First-principles data

Formula; Space group; System; Functional; Remark; Result
Pb2ZrTiO6; R3m; interstitial Li, with the pure elements as reservoirs; rev-vdW-DF2 with HSE06 band edges; "a lower state may be missing; not checked against measurements"; "formation energy with the Fermi level at midgap -1.24 eV; energetically most favorable charge state, Fermi level halfway between VBM and CBM 1 e"
V_O–N complex near the a-SiO₂/a-InGaZnO₄ interface; -; 2.2 Å deep in a-InGaZnO₄, measured from interface 2; HISS; "one site in one model; shallow levels aren't counted; the passivant doesn't stay bonded at the defect; the defect moves or rebonds away from this site; includes a wider rearrangement of the stack; a more oxidized form may be more stable"; "equilibrium trap charge state with E_F at E_v of a-InGaZnO₄ 5 e; stable charge state at the CBM of amorphous InGaZnO₄ -1 e"
hexagonal BN; -; N-B pair (N(B)–B(N)), at the measured lattice, charge 0, atom: B with 2 N at 1.41 to 1.45 Å and 1 B at 1.67 Å, 1.6 Å from the defect; r2SCAN ΔSCF; such values missed their lab check, which had only other elements; "B 1s BE shift vs. pristine crystal -1.38 eV; initial-state contribution to the B 1s core-level shift relative to the perfect crystal -1.07 eV; final-state contribution to the B 1s core-level shift relative to the perfect crystal -0.31 eV"
rutile SnO₂; -; O self-interstitial, overall spin moment 1 μB when the defect charge is +1, 0 μB when it is 0; r2SCAN + one-dimensional multiphonon theory with HSE06 coupling; "one charge would lose its carrier to a band; from an extrapolated curve; other routes probably dominate; such values missed their lab check badly, and real capture can be far faster"; hole capture cross section by direct multiphonon emission at 300 K for the defect in charge state 0 2e-24 cm²
amorphous InGaZnO4; -; "In atom (bonded to 4 O; to 6 O without the defect; 2.84 Å from the defect) at interstitial H (charge +1; as a hydroxyl; nearest metals Ga at 2.5 Å, Ga at 2.5 Å, In at 2.8 Å, In at 2.8 Å and Ga at 3.2 Å)"; DFT (r2SCAN); "not checked against measurements; a learned potential made the glass; includes a lasting rearrangement of the glass; without the cell's charged background, about 0.2 eV higher per unit of positive charge; with the core hole its sign may differ"; "ΔE_B(In 1s, initial state) with respect to the pristine-film In average 0.54 eV; In 1s binding energy shift in the initial-state approximation, relative to the same atom without the defect 0.37 eV"
perovskite BaZrO3 with 4 Sn for Zr in 8 formula units; -; one quasi-random cell, stress-free, space group P42/mmc; r2SCAN+rVV10; not checked against measurements; "average Ba bond length 2.940 Å; d_min of Ba bonds 2.918 Å; effective coordination number of Ba 12.0; largest Ba displacement magnitude u_max from ideal positions 0.02 Å; average Zr bond length 2.088 Å; d_min of Zr bonds 2.074 Å"
clean Si₀.₅Ge₀.₅(100)-p(2×2) with asymmetric dimers after uptake of 9.8 Br/nm²; -; simulation cell with a 1.23 nm² cross-section parallel to the surface; HSE06//r2SCAN+rVV10; "a rebuilt layer, which a real surface needn't reach; one random arrangement of the alloy; r2SCAN+rVV10 missed its lab check on level shifts"; change in vacuum level on surface modification, aligned to the potential in the slab interior 0.47 eV
V_N–F pair near the Si₃N₄/GaN heterointerface on the polar faces; -; 6.0 Å deep in GaN, interface 2, N-face (0001̄) GaN/Si₃N₄; hybrid DFT (HSE06); "one site in one model; shallow levels aren't counted"; "most stable defect charge state with the Fermi energy at the valence-band maximum of GaN 2 e; stable charge q at the GaN conduction-band edge Fermi level position 0.00 e"
B at the Σ = 9 (114)[11̄0] symmetric tilt grain boundary in fcc Ir; -; at interstitial sites, 0.8 atoms nm⁻² of solute; DFT (r2SCAN); a lower structure may exist; "d_min(B-Ir) 2.07 Å; boron solute charge by Bader partitioning 0.42 e; segregation-induced normal expansion of the grain boundary, relative to the undecorated boundary 0.03 Å"
reaction of AlCl₃ with PH₃ to form Al(PH₂)Cl₂ and HCl in the gas phase; -; -; PBE0-D3(BJ)//ωB97X-D3(BJ); -; heat of reaction ΔH at 298 K 91.0 kJ/mol
SiO₂/Si(001) (model 4); -; "added F atom (bonded to 1 Si at 1.57 Å; 1.9 Å into the amorphous SiO2 from the interface) at a Si dangling bond (backed by three O) with added F (charge 0; 2.6 Å into the amorphous SiO2 from the interface) in a stack"; r2SCAN ΔSCF on HSE06 geometries; "atoms' shifts narrowly missed their lab check; one small model of the interface"; F 1s peak position in binding energy (zero at the Si VBM, one-point experimental calibration) 686.39 eV
H out-diffusion at the Ti(0001) surface; -; 1.9 H nm⁻², initial state: lowest-energy site 2.15–4.3 Å deep, final state: lowest-energy site ≤ 2.15 Å deep; RPBE on rescaled rev-vdW-DF2 geometries; "the same calculation in rev-vdW-DF2 missed its lab check; magnetic, but relaxed without spin"; ZPE-uncorrected overall barrier 0.50 eV
gas-phase dissociation NiMe2(cod) → NiMe2 + cod; -; cod: 1,5-cyclooctadiene; r2SCAN-D4//ωB97X-D3(BJ); "not checked against measurements; a ground state's spin is unsure"; bond dissociation energy (BDE) at 0 K 2.14 eV
TiN(111) with a full layer of O where the next N would be and H on 1/3 of those O; -; band of the antisymmetric Ti-O stretch of O bonded to Mo and three Ti (one mode per cell) at the reacting site after the step O-H* + MoO2Cl2 → O-MoO2Cl* + HCl, cell covering 0.9 square nanometres; DFT-PBEsol; "an idealized termination; the product may have lower forms"; avg. bond length (stretching bonds) 2.131 Å
Rh-doped Ru(101̄0) (one substitutional dopant, site 3.0 Å below the surface); -; -; rev-vdW-DF2; -; "height h of Rh above the top atoms of the bare surface -3.01 Å; Δr(Rh) relative to the lattice site 0.01 Å; shortest Rh–Ru distance 2.66 Å; Bader net atomic charge Q(Rh) -0.18 e; maximum host-atom displacement Δr_max 0.01 Å"
bixbyite Y₂O₃; -; Y-site Bi, on Y bonded to 6 O at 2.28 Å on average, magnetization 1 μB per cell at charge -1 and 0 μB per cell at charge -2, not the lowest-energy form at charge -2; DD-r2SCAN; one charge is never the lowest (negative U); "(-1/-2) double acceptor level above the valence band 5.34 eV; (-1/-2) double acceptor level below the conduction band 1.47 eV"
bare Rh(111); -; ordered monolayer of the phosphonic acid C6H7O3P (R-PO(OH)2 → RPO3* + H2, R = phenyl), 4.02 molecules per nm², 2 per cell; optB88-vdW on rev-vdW-DF2 geometries; "not checked against measurements; noisy by about 0.05 eV"; work function Φ of the uncoated substrate 5.45 eV
bare cubic TaN(100), distorted; -; "surface Ta atom (bonded to 5 N, and to C of the adsorbate; 0.6 Å below the adsorbate-free surface's top heavy atom; one of 2 alike) beside reacted CF2 (split into C (on N and Ta) and 2 × F (on Ta)), coverage 0.65 per nm²"; r2SCAN on r2SCAN+rVV10 geometries; "the thin slab distorts; the surface is metastable, as it has a lower form; other products may be lower"; "atoms-in-molecules (AIM) charge on Ta in the ground state 1.89 e; q_Bader(Ta) with the core hole (hole charge included) 1.39 e"
InP (110) surface, otherwise clean; -; reaction CH3* + H* → CH4(g) (recombinative desorption) at two bonded surface atoms (In-CH3 and P-H), cell cross-section 1.47 nm² parallel to the surface; transition-state theory on rev-vdW-DF2//r2SCAN+rVV10; "r2SCAN+rVV10 missed its lab check on barriers; a higher saddle may lie on the way"; "common logarithm of the reaction rate constant over the barrier (s⁻¹) at T = 400 °C 0.7; common logarithm of the reaction rate constant over the barrier (s⁻¹) at T = 550 °C 3.0; common logarithm of the reaction rate constant over the barrier (s⁻¹) at T = 700 °C 4.6"
wurtzite GaN with 4.17% of the anions replaced by P; -; mechanically free, Ga₄₈P₂N₄₆ cell, lowest of the unconstrained pathways found for reversing the polarization of 48 formula units; DFT (r2SCAN); not checked against measurements; polarisation switching barrier 113.5 meV per formula unit
C₃≡Si• centre near the nitrided SiO₂/4H-SiC interfaces on the polar faces; -; 0.7 Å into the 4H-SiC from interface 1, the Si face, (0001), of 4H-SiC against nitrided SiO2, total charge 0, reaction: Si-F + H2O → Si-OH + HF; r2SCAN+rVV10; "one path at one site in one model; an end point may not be fully relaxed; the path dips below its start; not checked against measurements"; E_IS − [E(neutral passivated site) + E(H₂O, gas)] 0.04 eV
p(2×1)-O/W(110) (0.5 ML, threefold hollow); -; "C atom (in CH3; bonded to 3 H, and to 3 W of the surface) of the adsorbed product of the step AlMe3 → AlMe2* + Me*, at a coverage of 0.88/nm²"; r2SCAN+rVV10; the product may have lower forms; "smallest bonded C–H distance 1.10 Å; largest bond length d(C–H) 1.11 Å; d_min(C_ads–W_surf) 2.26 Å; longest adsorbate–surface C–W bond 2.73 Å; height z (z = 0 at the top heavy atom of the adsorbate-free surface) 0.7 Å"
solid Os(tfac)2(CO)2; -; molecular crystal, space group P-1, 2 formula units per primitive cell, hypothetical packing copied from the Ru analogue, an ordered model of a disordered crystal; r2SCAN+rVV10//rev-vdW-DF2; "the same calculation in rev-vdW-DF2 missed its lab check on differences between like compounds; melting and decomposition are ignored"; "base-10 logarithm of the vapor pressure in Pa at 25 °C -3.1; base-10 logarithm of the vapor pressure in Pa at 75 °C -0.2; base-10 logarithm of the vapor pressure in Pa at 125 °C 2.0; T_subl at p_sat = 1 Torr 401 K"
cation-deficient rocksalt Zn₀.₆₇Mg₀.₃₃O with 8.33% Al and 4.17% compensating vacancies on the cation sublattice; -; cell and ions relaxed to zero stress, single Zn₂₆Mg₁₆Al₄O₄₈ SQS cell; DFT (r2SCAN); not checked against measurements; unit-cell parameter a 4.219 Å